First-principles data

Compound & System & Functional & Remark & Result \\
\hline
a-GaZnO (Ga:Zn = 2:1) & Ga atom (bonded to 4 O; 2.70 Å from the defect) at an O vacancy holding one H (charge -1; as H on metal; the missing O was bonded to 3 Ga; nearest metals Ga at 1.2 Å, Ga at 1.8 Å, Ga at 2.8 Å, Ga at 2.9 Å and Zn at 3.5 Å) & r²SCAN & such values missed their lab check; a learned potential made the glass; metals trap two of the electrons; the sign means little, as η is near 1 & C_Q (e²qQ/h) of ⁷¹Ga -14.3 MHz; quadrupolar asymmetry parameter η_Q 0.99 \\
a-InGaO (In:Ga = 1:5) & Ga atom (bonded to 5 O at 1.86 to 2.09 Å), melt-quench model no. 4, without defects & r²SCAN & such values missed their lab check; a learned potential made the glass & C_Q (e²qQ/h) of ⁷¹Ga -13.5 MHz; quadrupolar asymmetry parameter η_Q 0.74 \\
amorphous Ga2O3 & Ga atom (bonded to 5 O; 3.99 Å from the defect) at an O vacancy (charge 0; the missing O was bonded to 3 Ga; nearest metals Ga at 1.6 Å, Ga at 1.8 Å, Ga at 2.1 Å, Ga at 3.1 Å and Ga at 3.3 Å) & r²SCAN & such values missed their lab check; a learned potential made the glass & C_Q (e²qQ/h) of ⁷¹Ga 29.2 MHz; quadrupolar asymmetry parameter η_Q 0.82 \\
a-GaZnO (Ga:Zn = 5:1) & Ga atom (bonded to 5 O at 1.86 to 2.11 Å), melt-quench model no. 5, without defects & HSE06 on r2SCAN geometries & such values missed their lab check; a learned potential made the glass & C_Q (e²qQ/h) of ⁷¹Ga -17.4 MHz \\